DFT results

formula	system	theory	remark	QCC C_Q for In-115 [MHz]
amorphous InGaZnO4 of low density (5.24 g/cm³)	In atom (bonded to 5 O at 2.09 to 2.20 Å), defect-free, quenched sample 5	LAK on r²SCAN geometries	such values missed their lab check, which had only other elements; a learned potential made the glass	-220